DFT results

Formula; Symmetry; System; Method; Distance of the struck atom from its site (at 272.76 fs) [Å]
C1 Si1; P6_3mc, No. 186; lattice C atom given an initial recoil energy, 4H polytype, on one of the polytype's inequivalent sites, bonded to 4 Si, 192-atom cell at 0 K, kicked about 3° off the line of one of its bonds, towards that neighbour, 3° from pointing at a bonded neighbour, 68° from the c axis, on a line that passes 0.1 Å from the Si atom 1.9 Å ahead, one trajectory after a recoil of 42.8 eV; r2SCAN molecular dynamics; 0.16